First-principles data

[r2SCAN+rVV10] Na2LaInPb4 (I4/mmm), (101) surface: workfunction = 3.75 eV
[r²SCAN] HfWN2 (P63/mmc), (10-15) surface: workfunction = 4.02 eV
[r²SCAN] C15 ScCo₂, (111) surface: workfunction = 2.99 eV
[r²SCAN] PtCd (P213), (110) surface: workfunction = 4.37 eV
[r2SCAN+rVV10] magnesium platinum telluride MgPtTe (F4̄3m, #216), (100) surface: workfunction = 4.20 eV
[r²SCAN] zirconium rhodium antimonide ZrRhSb (Pnma, #62), (013) surface: workfunction = 4.05 eV
[r²SCAN] zirconium silicide ZrSi (I4₁/amd, #141), (110) surface: workfunction = 4.10 eV
[r²SCAN] TiNiRh₂ intermetallic (P6₃/mmc, #194), (101̄2) surface: workfunction = 4.57 eV
[r2SCAN+rVV10] La₂Ru intermetallic (I4/mmm, #139), (107) surface: workfunction = 2.52 eV
[r²SCAN] nickel silicide Ni₅Si₄ (P2₁/m, #11), (010) surface, no spin: workfunction = 4.65 eV
[r²SCAN] tantalum tin boride Ta₃SnB (Cmcm, #63), (010) surface: workfunction = 4.26 eV
[r²SCAN] iron platinum silicide Fe₂PtSi (F4̄3m, #216), (110) surface: workfunction = 4.82 eV